DFT results

nitrogen-containing SiO2 on the ±(0001) surfaces of 4H-SiC, Si atom (bonded to 1 H at 1.48 Å and 3 C at 1.87 to 1.90 Å; bonded to the added H; 0.7 Å into the 4H-SiC from the interface at the Si face (0001) of 4H-SiC) at an O vacancy with added 2 H (charge 0; 1.3 Å into the amorphous SiO2 from the interface at the Si face (0001) of 4H-SiC) in a stack; PBEsol ΔSCF on HSE06 geometries (remark: atoms' shifts narrowly missed their lab check; one small model of the interface; the frozen core made Si's shifts 12% too large in test molecules); Si 2p core-level shift relative to the mean binding energy inside defect-free 4H-SiC: -0.23 eV; ΔE_init(Si 2p) relative to the mean binding energy inside defect-free 4H-SiC: -0.45 eV; total minus initial-state Si 2p core-level shift, both referenced to the mean line inside defect-free 4H-SiC: 0.22 eV